DFT results

Compound & System & Functional & Remark & Result \\
\hline
dissociation of adsorbed SiO into adsorbed O and Si on Rh(211) & - & rev-vdW-DF2 & not checked against measurements & reaction energy (each species adsorbed separately) 0.25 eV \\
dissociation of adsorbed cyclo[C(CH2CH3)(SiCl2)CHCHCHCH] into adsorbed EtCp and SiCl2 on the Ni-terminated δ-Ni2Si(100) surface (lattice parameters b < a < c) & - & optB88-vdW//rev-vdW-DF2 & not checked against measurements & reaction energy (each species adsorbed separately) -0.05 eV \\
the reaction cyclo[C(CH2)CHCHCHCHCH]* → cyclo[C(CH)CHCHCHCHCH]* + H* on Mo(110) & - & optB88-vdW//rev-vdW-DF2 & not checked against measurements & reaction energy (each species adsorbed separately) -0.09 eV \\
amorphous Al2O3 with 7.2 OH/nm² & reaction O-H* + SiCl4 → O-SiCl3* + HCl, simulation cell cross-section 1.11 nm² & optB88-vdW//r²SCAN+rVV10 & not checked against measurements; one patch of a glass that a learned potential made; other bonds change too; the slab has a lower form & reaction energy (from the separated reactants to the adsorbed products) -1.60 eV; reaction energy (from the separated reactants to the separated products) -1.11 eV; desorption energy of the gaseous product 0.48 eV \\
the reaction AlF3* → AlF2* + F* on Al/Ni-terminated NiAl(110) & - & optB88-vdW//rev-vdW-DF2 & this method puts whole depositions too far uphill & reaction energy (each species adsorbed separately) 0.72 eV \\
bare Ru(0001) & reaction MeSH → CH3S* + H* (by C-H scission; MeSH = methanethiol), 1.01 nm² cell & optB88-vdW//r²SCAN+rVV10 & not checked against measurements & reaction energy (from the separated reactants to the adsorbed products, with the surface annealed) -1.61 eV \\
cyclo[CH(SiH2)CHCHCHCH](ad) → C5H5(ad) + SiH2(ad) step on the Si termination of C49-TiSi2(021) (unit cell with a < c < b) & - & optB88-vdW//rev-vdW-DF2 & not checked against measurements & reaction energy (each species adsorbed separately) -0.03 eV \\
the reaction WOCl4* + Si(CH3)3* → WOCl3* + SiCl(CH3)3* on W(110) & - & optB88-vdW//rev-vdW-DF2 & this method puts whole depositions too far uphill & reaction energy (each species adsorbed separately) 0.07 eV \\